Simulation summary

CrCo4Ga3 (space group P4/mmm) by DFT-PBEsol (remark: without LO-TO splitting) -> top optical phonon 306 cm-1
Mo6Al7 (space group R-3m) by M06-SX -> density of states within about 0.4 eV of the Fermi level 0.372 states/eV per atom
Ti2FePd9 (space group P4/mmm) by optB88-vdW -> calculated band gap 0.00 eV
Zn2Hg2SSe2Te (space group Amm2) by DFT-HSE06 -> energy of formation -0.50 eV/atom